Simulation summary

Crystal	Symmetry	Method	E_f [eV per atom]	experiment
LaCe5IrSe2	Amm2, #38	DFT-PBEsol	-0.90	-
CaZrO3	P4/mbm, #127	DFT (LDA)	-3.63	CaZrO3 (Pnma): formation enthalpy -1765.2 kJ/mol (298 K)
Hf2Ti4AgSb	Pm, #6	DFT-r2SCAN	-0.17	-
BaSrCa4P2Bi2	I4mm, #107	PET-OMAD-S+D3(BJ) (machine-learned potential)	-0.98	-